First-principles data

Task: estimate the PET-OMat-S+D3(BJ) (machine-learned potential) result for tetragonal AgMn2GaSe4 (I-42m) (remark: not the ground state).
Answer: formation energy -0.41 eV/atom

Q: What does r²SCAN+SOC give for MoSi2-type Ti2Pd (uniaxial strain ∥ [100]: -0.75%)?
A: The density of states within about 0.2 eV of the Fermi level is 0.589 states/eV per atom, the mean Fermi velocity is 4.390 10⁵ m/s, the energy relative to the unstrained cell is 0.490 meV/atom and the uniaxial stress, positive in tension is -1.183 GPa.